Simulation summary

A fluorine–manganese defect pair (F_{i}–Mn_{Ga}) in wurtzite GaN (charge +2, spin 1/2, about Cs symmetry, nucleus: Ga with 4 N at 1.92 to 2.01 Å, 3.04 Å from the atom with the most spin, mean of 2 alike) was studied in r2SCAN on HSE06 geometries (remark: may be spin-contaminated; the isotropic part lacks core polarization; in a test radical the isotropic part was over 25% off the all-electron value), where its ⁶⁹Ga isotropic hyperfine coupling equals 35.4 MHz and its ⁶⁹Ga anisotropic hyperfine parameter b (A∥ = a + 2b) equals 3.09 MHz.